Computed values

LDA gives a rhombohedral NaSc7HfTiN10(0001) slab (R3m) a surface energy σ of 1.19 J/m^2.
HSE06 gives Ni6Co2O9 (P-31m) a ΔHf of -1.35 eV/atom.
r2SCAN+rVV10 gives Cs2HgSiTe4 (P-1) a V/N of 40.5 A^3/atom.
r²SCAN predicts that MgGaAlSnN4 (I-4) has a shear modulus μ of 90 GPa and an elastic modulus of 229 GPa.